First-principles data

| crystal | symmetry | system | theory | result |
|---|---|---|---|---|
| cubic LiPtGa$_2$ | Fm-3m, cubic | on the lattice of LiPtAl2 | PBEsol | average nearest-neighbor distance 2.614 Å; average distance from the Ga site to its 8 nearest neighbors 2.614 Å |
| monoclinic Sr$_2$Sc$_3$InO$_8$ | Cm, monoclinic | +2.25% biaxial strain in the (100) plane, other dimensions held | r²SCAN | frequency of the lowest Γ-point optical mode (negative values denote imaginary frequencies) 72.81 cm^-1 |
| FrCs3Cl4 | Cmmm | - | HSE06 | ΔH$_f$ -2.07 eV atom⁻¹ |
| B19 WIr | Pmma, orthorhombic | -2.25% biaxial strain in the (010) plane | PBEsol | frequency of the lowest Γ-point optical mode (negative values denote imaginary frequencies) 110.9 cm^-1 |
| tetragonal CaAcGaO$_4$ | I4mm, tetragonal | on the lattice of SrAcGaO4 | r²SCAN+D3(BJ) | calculated E$_{gap}$ 3.97 eV |
| tetragonal TiAuIn$_2$ | P4/mmm, tetragonal | - | vdW-DF3-opt1 | ΔH$_f$ -0.25 eV atom⁻¹ |
| tetragonal ZrTiCo$_6$Al$_4$ | I4/mmm, tetragonal | - | PBEsol | cell volume per atom 12.3 Å³ per atom |
| monoclinic Ra$_4$Sr$_2$Se$_3$S$_3$ | C2, monoclinic | - | PBEsol | incompressibility 42 GPa |